First-principles data

When α-TeVO4 (space group P21/c) is calculated with HSE12, the computed band gap is 3.24 eV. We ran HSEsol on Cu4Sb4SeS3Te4 (space group Pm) and found that its computed band gap is 0.76 eV. When In2Se (space group P63/mmc) is calculated with DFT (PBEsol), the computed band gap is 0.00 eV. We ran HISS on the (100) face of Rb3AuSn4 (space group Pmmn) (14.1-Å-thick slab) and found that its computed band gap is 0.94 eV. We ran DFT (PBEsol) on the (100) face of YTi2Ir2 (space group I4/mmm) (6.3-Å-thick slab) and found that its computed band gap is 0.00 eV. When the (010) face of Fr2Zn2Te3 (space group C2/m) (11.2-Å-thick slab) is calculated with HSE06 hybrid DFT (remark: doubtful: the cell's symmetry or starting geometry may have kept it from a lower structure), the computed band gap is 2.17 eV. We ran HSE06 hybrid DFT on WAlO4 (space group P21/c) and found that its computed band gap is 0.00 eV. When Ba2Sr2IrS6 (space group R32) is calculated with MN12-L, the computed band gap is 0.00 eV. We ran HSE06 hybrid DFT on MnFeCo5 (space group P2/m) and found that its computed band gap is 0.00 eV. We ran DFT (PBEsol) on a sheet of Ca2SCl2 (space group R-3m) (2 layers) and found that its computed band gap is 3.61 eV. We ran HSE06 hybrid DFT on a (001) film of Fe2PdNi6 (about 7 Å thick (on the ordered crystal's own axes)) and found that its computed band gap is 0.00 eV. When the (100) surface of Mo3CoNi2Si3 (space group Imm2) (5.5 Å film) is calculated with HSE12, the computed band gap is 0.00 eV. When the (10-10) face of Ag2Cr2TiSe6 (space group P-31m) (5.4-Å-thick slab) is calculated with PBEsol+DMFT, the computed band gap is 0.00 eV. When a slab model of the (001) surface of CaPdIn2 (thickness ~8 Å, Al replacing the outermost In atoms) is calculated with DFT (PBEsol), the computed band gap is 0.00 eV. When a slab model of the (001) surface of NiHfAs2 (thickness ≈ 13 Å, indices referred to the ordered cell, Sb substituted for the outermost As) is calculated with PBEsol+DMFT, the computed band gap is 0.00 eV. We ran HSE06 hybrid DFT on the (010) face of MnGa2O4 (space group C2/m) (4.5-Å-thick slab) (remark: not the ground state) and found that its computed band gap is 2.13 eV. When the (10-11) surface of Co2ZnSn4 (space group R-3m) (3.6 Å film) is calculated with HSE06 hybrid DFT, the computed band gap is 0.00 eV. We ran DFT (PBEsol) on the (110) face of Sc2Cu2Sn (space group Cmmm) (11.8-Å-thick slab) and found that its computed band gap is 0.00 eV. When the (001) face of ScBiO3 (space group P21/c) (3.8-Å-thick slab) is calculated with HSE06 hybrid DFT, the computed band gap is 5.14 eV. When the (11-20) face of Mg2LaZn2Sn2 (space group R-3m) (9.4-Å-thick slab) is calculated with HSE06 hybrid DFT, the computed band gap is 0.00 eV. We ran HSE06+D3 on Bi2Sb4S3Te6 (space group Cm) and found that its computed band gap is 0.64 eV. We ran r2SCAN meta-GGA on a (110) film of HfPd2In (about 10 Å thick, with Sn for the outermost In) and found that its computed band gap is 0.00 eV. When the (110) face of TaO (space group Pm-3m) (9.9-Å-thick slab) is calculated with r2SCAN meta-GGA, the computed band gap is 0.00 eV. We ran DFT-LDA on the (100) face of Mg5Sb (space group Cmmm) (8.9-Å-thick slab) and found that its computed band gap is 0.00 eV.